Calculations on AlF (F-43m) with G₀W₀@r2SCAN yield a calculated lowest direct G₀W₀ quasiparticle gap including SOC of 0.77 eV and a calculated minimum direct gap minus fundamental gap from G0W0 with spin-orbit coupling of 0.02 eV.